Calculated properties

| formula | theory | remark | Allen–Feldman thermal conductivity κ<sub>AF</sub> at 300 K [W/(m K)] | thermal diffusivity α at 300 K [mm²/s] |
|---|---|---|---|---|
| a-Si<sub>28</sub>P<sub>4.6</sub>O<sub>67.4</sub> | r2SCAN+rVV10 | a learned potential made the glass; the cells have voids; this method failed its lab check; its conductivities tend to be low | 0.852 | 0.528 |
| a-AsTeSe (atomic ratio As:Te:Se = 30:56:14) | r2SCAN+rVV10 | a learned potential made the glass; this method failed its lab check; its conductivities tend to be low | 0.135 | 0.110 |
| amorphous Al53Mg47 oxynitride with 7% N | r2SCAN+rVV10 | a learned potential made the glass; this method failed its lab check; its conductivities tend to be low | 1.49 | 0.599 |
| a-Ta<sub>17.2</sub>Ga<sub>8.6</sub>Bi<sub>7.3</sub>O<sub>66.9</sub> | r2SCAN+rVV10 | a learned potential made the glass; this method failed its lab check; its conductivities tend to be low | 0.610 | 0.277 |
| a-Hf–Al–O–N (21.8 at.% Hf, 16.4 at.% Al, 48.8 at.% O and 13 at.% N) | r2SCAN+rVV10 | a learned potential made the glass; this method failed its lab check; its conductivities tend to be low | 0.830 | 0.333 |
| a-Sn<sub>21.6</sub>Zn<sub>17.6</sub>O<sub>60.8</sub> | r2SCAN+rVV10 | a learned potential made the glass; this method failed its lab check; its conductivities tend to be low | 0.821 | 0.315 |
| a-Al–Si–O–N (33.6 at.% Al, 10 at.% Si, 28.2 at.% O and 28.2 at.% N) | r2SCAN+rVV10 | a learned potential made the glass; this method failed its lab check; its conductivities tend to be low | 1.46 | 0.619 |
| a-Si<sub>24.4</sub>P<sub>7.7</sub>O<sub>67.9</sub> | r2SCAN+rVV10 | a learned potential made the glass; this method failed its lab check; its conductivities tend to be low | 0.916 | 0.534 |
| amorphous In50Ga30Ge20 oxide | r2SCAN+rVV10 | a learned potential made the glass; this method failed its lab check; its conductivities tend to be low | 0.755 | 0.305 |
| a-Si<sub>19.2</sub>P<sub>8.8</sub>Al<sub>4.6</sub>O<sub>67.4</sub> | r2SCAN+rVV10 | a learned potential made the glass; this method failed its lab check; its conductivities tend to be low | 0.854 | 0.492 |
| a-C:H (59 at.% C and 41 at.% H, density 1.643 g/cm³) | r2SCAN+rVV10 | a learned potential made the glass; this method failed its lab check; its conductivities tend to be low | 0.861 | 0.508 |
| a-Si:H (54 at.% Si and 46 at.% H, density 1.704 g/cm³) | r2SCAN+rVV10 | a learned potential made the glass; this method failed its lab check; its conductivities tend to be low | 0.412 | 0.253 |
| a-Ga<sub>19</sub>Ge<sub>10.2</sub>Si<sub>7.3</sub>O<sub>63.5</sub> | r2SCAN+rVV10 | a learned potential made the glass; this method failed its lab check; its conductivities tend to be low | 0.672 | 0.312 |
| a-Al<sub>16</sub>Si<sub>13.7</sub>Ba<sub>9.4</sub>O<sub>60.9</sub> | r2SCAN+rVV10 | a learned potential made the glass; this method failed its lab check; its conductivities tend to be low | 0.682 | 0.365 |
| a-Hf<sub>17.4</sub>Nb<sub>13.7</sub>O<sub>68.9</sub> | r2SCAN+rVV10 | a learned potential made the glass; this method failed its lab check; its conductivities tend to be low | 0.760 | 0.326 |
| a-SiCN:H (55 at.% Si, 12 at.% C, 28 at.% N and 5 at.% H, density 2.424 g/cm³) | r2SCAN+rVV10 | a learned potential made the glass; this method failed its lab check; its conductivities tend to be low | 0.881 | 0.490 |